Computed values

| formula | symmetry | system | functional | result |
|---|---|---|---|---|
| monoclinic Ag2GeHgSSe3 | Cm, #8 | +1% biaxial (001) strain at constant perpendicular cell length | PET-OMAD-S (machine-learned potential) | wavenumber of the lowest-lying optical phonon at the Brillouin zone centre (negative if imaginary) 26.85 1/cm |
| rhombohedral BaLaNO | R3m, #160 | - | TM | average volume per atom 19.7 A^3/atom |